Computed values

crystal & space group & case & functional & remark & maximum zone-center phonon frequency (no LO-TO splitting) [cm^-1] & experimental value \\
\hline
1T-VSe2 & P-3m1 & biaxial ε∥ = +1.6%, (0001) plane & rVV10 & without LO-TO splitting & 291 & - \\
Ru4NiRh3P4 & P-43m & - & PBEsol & without LO-TO splitting & 392 & - \\
GaAl2As2P & Cm & - & PBEsol & without LO-TO splitting & 415 & - \\
rhombohedral Bi2Te3 & R-3m & under uniaxial strain of -3% in the [11-20] direction & r2SCAN+D3(BJ) & without LO-TO splitting & 149 & unstrained Bi2Te3 (R-3m): highest zone-centre phonon 134 cm⁻¹ (single crystal, 298 K, A1g Raman mode, bulk, Raman spectroscopy) \\
MgIr2Ga & P4/mmm & - & r2SCAN & without LO-TO splitting & 354 & - \\
TiTeHI & R3m & - & HSE06+D3 & without LO-TO splitting & 878 & - \\
PbZn3TeSSe2 & Cm & - & r2SCAN & without LO-TO splitting & 274 & - \\
Cr6N & P-31m & - & PBEsol & without LO-TO splitting & 691 & - \\